DFT results

ScBiO2Se (I4mm) was studied in GGA-PBEsol, where its lowest optical phonon frequency at Γ (imaginary shown as negative) equals 53.57 1/cm. Al2PSb (P3m1) (on the lattice of Al2AsSb) was studied in PET-MAD-S 1.6+D3(BJ) (machine-learned potential), where its lowest optical phonon frequency at Γ (imaginary shown as negative) equals 81.32 1/cm. Within WC, magnesium tin nitride (P3m1) is found to have a lowest optical phonon frequency at Γ (imaginary shown as negative) of 126.2 1/cm. Within r2SCAN+rVV10, ordered W0.5Mo0.5Te2 (P-6m2) is found to have a lowest optical phonon frequency at Γ (imaginary shown as negative) of 21.98 1/cm. Li2NF (P-6m2) was studied in SevenNet-l3i5 (machine-learned potential), where its lowest optical phonon frequency at Γ (imaginary shown as negative) equals -119.1 1/cm. PbSb2O6-type calcium metaantimonate was studied in GGA-PBEsol, where its lowest optical phonon frequency at Γ (imaginary shown as negative) equals 136.6 1/cm, its mean electronic dielectric constant ε∞ equals 3.610, its isotropically averaged refractive index n(λ → ∞) equals 1.900 and its birefringence n∥ − n⊥ relative to the optic axis equals -0.190. CrMn2AlN (P4/mmm) was studied in PET-OMat-S (machine-learned potential), where its lowest optical phonon frequency at Γ (imaginary shown as negative) equals 121.8 1/cm. CuPt-ordered Ga2PAs (R3m) (+3% uniaxial strain along [0001]) was studied in MACE-MPA-0 (machine-learned potential), where its lowest optical phonon frequency at Γ (imaginary shown as negative) equals 75.83 1/cm. purple plague (AuAl2) (under uniaxial strain of -0.5% in the [111] direction) was studied in EAM (force field), where its lowest optical phonon frequency at Γ (imaginary shown as negative) equals 163.0 1/cm. Within PET-OMat-S (machine-learned potential), platinum dialuminide (I4/mmm) (under biaxial strain of -2% in the (001) plane) is found to have a lowest optical phonon frequency at Γ (imaginary shown as negative) of 166.1 1/cm. WSTe (P-6m2) (+2.4% biaxial strain in the (0001) plane) was studied in PET-MAD-S 1.6+D3(BJ) (machine-learned potential), where its lowest optical phonon frequency at Γ (imaginary shown as negative) equals 18.99 1/cm. Within PET-MAD-S 1.6 (machine-learned potential), ScVMo2 (P2/m) (+3% biaxial strain in the (010) plane) is found to have a lowest optical phonon frequency at Γ (imaginary shown as negative) of 150.4 1/cm. wurtzite gallium(III) nitride (P6_3mc) (under an applied pressure of 3 GPa) was studied in GGA-PBE, where its lowest optical phonon frequency at Γ (imaginary shown as negative) equals 136.9 1/cm, its mean electronic dielectric constant ε∞ equals 5.873 and its isotropically averaged refractive index n(λ → ∞) equals 2.423. As measured, GaN (P63mc) at ambient pressure has an electronic permittivity of 5.2. As measured, GaN (wurtzite, P63mc) at ambient pressure has a refractive index of 2.4 (at 555 nm, 300 K). Within PET-MAD-S 1.6 (machine-learned potential), Na2CaZnF6 (P4/mmm) is found to have a lowest optical phonon frequency at Γ (imaginary shown as negative) of -127.5 1/cm. Within GGA-PBE, zinc-blende indium(III) phosphide (F-43m) (+3.6% [110]/[001] shear strain) is found to have a lowest optical phonon frequency at Γ (imaginary shown as negative) of 278.6 1/cm. Within MACE-MPA-0 (machine-learned potential), cubic BaZrO3 (Pm-3m) (+4.5% biaxial strain in the (001) plane) is found to have a lowest optical phonon frequency at Γ (imaginary shown as negative) of -132.1 1/cm.